Computed values

r2SCAN predicts that alpha-Zr (P63/mmc) has a Wulff shape elongation of 1.06, a degree of flatness of the equilibrium particle shape of 1, an area fraction of the dominant facet family in the Wulff shape of 34 %, an average surface energy of the equilibrium crystal shape of 1.797 J m⁻², a ΔE_f (5 nm particle) of 0.335 eV atom⁻¹ and a Wadell sphericity of the Wulff polyhedron of 0.98. Experimentally, it has a mean surface energy of 1.9 J/m² (α (hcp)).

r2SCAN predicts that Ti8N5 (P-4m2) has a Wulff shape elongation of 1.01, a degree of flatness of the equilibrium particle shape of 1, an area fraction of the dominant facet family in the Wulff shape of 65 %, an average surface energy of the equilibrium crystal shape of 1.83 J m⁻² and a ΔE_f (5 nm particle) of -1.388 eV atom⁻¹.

r2SCAN+rVV10 gives Sn₃Si (P4̄m2, No. 115) a Wulff shape elongation of 1, a degree of flatness of the equilibrium particle shape of 1.04, an average surface energy of the equilibrium crystal shape of 0.86 J m⁻², a ΔE_f (5 nm particle) of 0.309 eV atom⁻¹, a Wadell sphericity of the Wulff polyhedron of 0.97 and an A({001})/A_total from the Wulff construction of 1 %.

r2SCAN predicts that SrGa2O4 (P21/c) (remark: with most of the surface rearranged) has a Wulff shape elongation of 1.06, a degree of flatness of the equilibrium particle shape of 1.15, an area fraction of the dominant facet family in the Wulff shape of 20 %, an average surface energy of the equilibrium crystal shape of 1.23 J m⁻², a ΔE_f (5 nm particle) of -2.321 eV atom⁻¹ and a Wadell sphericity of the Wulff polyhedron of 0.95.

r2SCAN+rVV10 predicts that FeB-type zirconium monogermanide has a Wulff shape elongation of 1.12, a degree of flatness of the equilibrium particle shape of 1.01, an area fraction of the dominant facet family in the Wulff shape of 41 %, an average surface energy of the equilibrium crystal shape of 1.617 J m⁻², a ΔE_f (5 nm particle) of -0.657 eV atom⁻¹ and a Wadell sphericity of the Wulff polyhedron of 0.91.

r2SCAN gives C14 ZrAl2 (P63/mmc) a Wulff shape elongation of 1.02, a degree of flatness of the equilibrium particle shape of 1, an area fraction of the dominant facet family in the Wulff shape of 26 %, an average surface energy of the equilibrium crystal shape of 1.77 J m⁻², a ΔE_f (5 nm particle) of -0.368 eV atom⁻¹ and a Wadell sphericity of the Wulff polyhedron of 0.98.

r2SCAN gives U₂Ba₃N₆ (I4/mmm, No. 139) (remark: with most of the surface rearranged) a Wulff shape elongation of 1, a degree of flatness of the equilibrium particle shape of 1.18, an area fraction of the dominant facet family in the Wulff shape of 85 %, an average surface energy of the equilibrium crystal shape of 0.49 J m⁻², a ΔE_f (5 nm particle) of -1.145 eV atom⁻¹ and a Wadell sphericity of the Wulff polyhedron of 0.88.

r2SCAN predicts that SnSc₃N₂ (P6₃/mmc, No. 194) has a Wulff shape elongation of 1.45, a degree of flatness of the equilibrium particle shape of 1, an area fraction of the dominant facet family in the Wulff shape of 35 %, an average surface energy of the equilibrium crystal shape of 1.54 J m⁻², a ΔE_f (5 nm particle) of -1.493 eV atom⁻¹ and a Wadell sphericity of the Wulff polyhedron of 0.93.

r2SCAN gives NbFeAl (Amm2) a Wulff shape elongation of 1.07, a degree of flatness of the equilibrium particle shape of 1.02, an average surface energy of the equilibrium crystal shape of 2.36 J m⁻², a ΔE_f (5 nm particle) of -0.037 eV atom⁻¹ and a Wadell sphericity of the Wulff polyhedron of 0.97.

r2SCAN+rVV10 gives Sn₃Ge (P4̄m2, No. 115) a Wulff shape elongation of 1.01, a degree of flatness of the equilibrium particle shape of 1, an area fraction of the dominant facet family in the Wulff shape of 22 %, an average surface energy of the equilibrium crystal shape of 0.82 J m⁻², a ΔE_f (5 nm particle) of 0.237 eV atom⁻¹ and a Wadell sphericity of the Wulff polyhedron of 0.98.

r2SCAN predicts that Fe₂Ca₃O₇ (Cmc2₁, No. 36) has a Wulff shape elongation of 1.04, a degree of flatness of the equilibrium particle shape of 1.02, an area fraction of the dominant facet family in the Wulff shape of 25 %, an average surface energy of the equilibrium crystal shape of 0.973 J m⁻², a ΔE_f (5 nm particle) of -2.343 eV atom⁻¹ and a Wadell sphericity of the Wulff polyhedron of 0.90.

r2SCAN predicts that CoFe₅ (Cmmm, No. 65) has a Wulff shape elongation of 1.02, a degree of flatness of the equilibrium particle shape of 1.006, an average surface energy of the equilibrium crystal shape of 2.67 J m⁻², a ΔE_f (5 nm particle) of 0.151 eV atom⁻¹ and a Wadell sphericity of the Wulff polyhedron of 0.98.